1. In₂GaAl₃N₆ (Cm, #8), +1.5% biaxial strain in the (001) plane: DFT (PBE) unit cell dimension a 12.30 Å, unit-cell parameter b 3.323 Å, c 7.723 Å, volumetric mass density 5.058 g/cc, mean nearest-neighbour distance 1.964 Å, shortest center-to-vertex distance in the In coordination polyhedron 2.125 Å
2. TaW₆ (C2/m, #12), -2.4% biaxial strain in the (001) plane: r2SCAN+SOC (remark: doubtful: the k-mesh, or the interpolation on it, may be too coarse) density of states N(E) averaged over approximately E_F ± 0.2 eV 0.353 states/eV per atom
3. CaHfMoO₆ (P312, #149): MACE-MPA-0 (machine-learned potential) Voigt–Reuss–Hill shear modulus 43.65 GPa, polycrystalline Young's modulus (Hill) 113.2 GPa, C11 225.5 GPa, C12 114.5 GPa, C13 49.53 GPa, C33 87.23 GPa
4. Rb₂NaSbCl₆ (Fm-3m, #225), on the lattice of Rb2CuSbCl6: DFT (PBEsol) directional harmonic mean hole mass ⟨1/m_h*⟩⁻¹ 1.811 m0
5. MnZnSe₂ (P-3m1, #164): DFT (PBEsol) volume 18.7 Å³/atom
6. BaAl₂HfO₆ (P4/mmm, #123), at 7.5 GPa: revTPSS volume 10.1 Å³/atom
7. BaAl₂ZrO₆ (R32, #155), at 1.5 GPa: HSE06@PBE calculated energy gap 5.04 eV
8. CdI2-type MgI2 (P-3m1): DFT-LDA calculated energy gap 3.31 eV
9. Zn₆MnO₈ (Fm-3m, #225): PBE+U calculated energy gap 1.64 eV
10. ordered ZnTe₀.₅S₀.₂₅Se₀.₂₅ (Amm2, #38), at 2 GPa: DFT (PBEsol) directional harmonic mean hole mass ⟨1/m_h*⟩⁻¹ 0.213 m0
11. Ni₃Cu₅ (Cm, #8), +0.75% biaxial strain in the (001) plane: DFT (PBEsol) unit cell dimension a 7.935 Å, unit-cell parameter b 3.565 Å, c 6.986 Å, volumetric mass density 9.270 g/cc, mean nearest-neighbour distance 2.462 Å, shortest center-to-vertex distance in the Cu coordination polyhedron 2.466 Å
12. wurtzite gallium monoarsenide (P6₃mc, #186), -1.5% uniaxial strain along [11-20]: GFN1-xTB (tight binding) strain energy per atom 1.422 meV per atom, stress along the uniaxial loading direction (positive for tension) -1.294 GPa
13. Li4SrSe2I2 (P4/mmm): PET-OMAD-S (machine-learned potential) (remark: without LO-TO splitting) highest Γ-point phonon frequency 409 1/cm
14. KVAs (P4/nmm, #129): DFT (PBEsol) density of states N(E) averaged over approximately E_F ± 0.2 eV 0.855 states/eV per atom
15. Fe₃Ni₅ (Pm, #6): MACE-MPA-0 (machine-learned potential) Voigt–Reuss–Hill shear modulus 76.39 GPa, polycrystalline Young's modulus (Hill) 200.7 GPa, Poisson's ratio ν_H in the Hill approximation 0.314, polycrystalline P-wave velocity 5.778 km/s, transverse sound velocity v_t of the polycrystalline aggregate 3.010 km/s, Debye characteristic temperature from elastic data 446.2 K
16. Zn4Bi2S (P4/mmm): PBE+D3 density of states N(E) averaged over approximately E_F ± 0.2 eV 0.378 states/eV per atom
17. BiInSe₃, two-dimensional (2D) nanosheet, -1.6% biaxial strain in its plane: DFT (PBEsol) calculated energy gap 1.11 eV
18. CoNi₃Si₈ (Cmmm, #65), -0.5% biaxial strain in the (001) plane: WC volume 12.9 Å³/atom
19. Pb2FeO3 (Immm): DFT (PBEsol) magnetic moment 0.51 μB/atom
20. ordered CdS₀.₆Se₀.₂Te₀.₂ (R3m, #160): Stillinger-Weber (force field) volume 27.0 Å³/atom
21. TiIn₃O₆ (R3, #146): SevenNet-l3i5 (machine-learned potential) Voigt–Reuss–Hill shear modulus 47.18 GPa, polycrystalline Young's modulus (Hill) 126.3 GPa, C11 224.7 GPa, C12 125.5 GPa, C13 92.15 GPa, C33 150.1 GPa
22. ordered Hf₀.₅Ti₀.₅O₂ (R-3m, #166): DFT (PBE) directional harmonic mean hole mass ⟨1/m_h*⟩⁻¹ 0.654 m0
23. AlB₂N₂Sb (Cm, #8): rVV10 formation energy from the elements -0.16 eV/atom
24. In₂AlPSb₂ (I-4m2, #119): DFT-LDA Debye characteristic temperature from elastic data 257.7 K
25. Hf₂ZrN₂ (R-3m, #166), -2.4% biaxial strain in the (10-10) plane: DFT (PBE) unit cell dimension a 3.259 Å, c 22.84 Å, volumetric mass density 11.53 g/cc, mean nearest-neighbour distance 2.232 Å, shortest center-to-vertex distance in the Zr coordination polyhedron 2.274 Å, longest Zr–neighbour distance in the first coordination sphere 2.307 Å
26. YIn₃N₄ (Cmmm, #65), +0.75% biaxial strain in the (100) plane: MACE-MPA-0 (machine-learned potential) strain energy per atom 1.465 meV per atom, avg. in-plane stress (+ = tension) 2.304 GPa
27. TiNi₂Au (Fm-3m, #225): DFT (PBEsol) volume 13.1 Å³/atom
28. InGaAlN₃ (P3m1, #156), -0.75% biaxial strain in the (0001) plane: DFT (PBE) strain energy per atom 1.778 meV per atom, avg. in-plane stress (+ = tension) -2.577 GPa
29. ordered In₀.₂₅Ga₀.₇₅As₀.₇₅Sb₀.₂₅ (Cm, #8), +4.5% uniaxial strain along [001], other dimensions held: DFT (r2SCAN) mean nearest-neighbour distance 2.536 Å, shortest center-to-vertex distance in the As coordination polyhedron 2.473 Å, longest As–neighbour distance in the first coordination sphere 2.649 Å
30. MnFe2Ge (Fm-3m): DFT (PBEsol) (remark: not the ground state) volume 11.2 Å³/atom
31. ordered W₀.₅Mo₀.₅Se₂, two-dimensional (2D) nanosheet, +2.25% uniaxial strain along a shortest lattice vector, other dimensions held: revPBE electron effective mass m* 0.42 m0
32. chalcopyrite copper aluminium disulphide (I-42d, #122): rSCAN electron effective mass m* 0.23 m0 [measured: electron mass 0.12 m_e (single crystal, exciton reflectivity analysis)]